Calculated properties

gas-phase ligand-exchange reaction NiCl₂ + SiH₂I₂ → NiClI + SiH₂ClI; ωB97X-D3(BJ); length of the reacting Ni–Cl bond in the first reactant: 2.07 angstrom; Mayer bond order (MBO) of the reactive Ni–Cl bond in the first reactant: 1.15; Hirshfeld stockholder charge of the first reactant's nickel atom: 0.41 e; Si–I interatomic distance for the bond undergoing reaction in the second reactant: 2.41 angstrom; Mayer's bond order for the reacting silicon-iodine bond in the second-listed reactant: 1.18; q_Hirshfeld(Si) in reactant 2: 0.24 e